Computed values

[r2SCAN meta-GGA] ZrSi2 in Cmcm, free-standing 1.1 nm thick (001) film, 6 atomic layers, 300 K, current along [100] (remark: not checked against measurements): ballistic Landauer conductance per width = 4.74 G₀/nm, ballistic conductance per unit area = 0.334 ×10¹⁵ S/m², per-area ballistic conductance ratio (G/A)/(G/A)_bulk = 1.01, CRTA conductivity divided by the bulk value at identical τ = 0.847
[r2SCAN meta-GGA] Al3Pt2 in P-3m1, freestanding 1.9-nm-thick (10-10)-oriented thin film, 16-atomic-layer slab, Al termination on both surfaces, 300 K, current ∥ [1-210] (remark: not checked against measurements): ballistic conductance per unit width for a Fermi level shift of -0.2 eV = 10.8 G₀/nm, ballistic conductance per unit width for a Fermi level shift of -0.1 eV = 10.3 G₀/nm, ballistic conductance per unit width for a Fermi level shift of +0.1 eV = 8.73 G₀/nm, ballistic conductance per unit width for a Fermi level shift of +0.2 eV = 8.43 G₀/nm
[PBEsol on rescaled r²SCAN geometries] WC (tungsten carbide) in P-6m2, freestanding 0.71-nm-thick (0001)-oriented thin film, 5 atomic planes, W termination on each side, ordered Cl adsorption on the top surface at 6.8 atoms nm⁻², [1-100] transport at 300 K (remark: not checked against measurements; the adsorbed atoms are so close that they probably repel and overlap): ballistic Landauer conductance per width = 5.66 G₀/nm, ballistic conductance per unit area = 0.620 ×10¹⁵ S/m², per-area ballistic conductance ratio (G/A)/(G/A)_bulk = 2.05, CRTA conductivity divided by the bulk value at identical τ = 1.38, ballistic conductance ratio G/G_clean (same crystallographic direction) = 0.991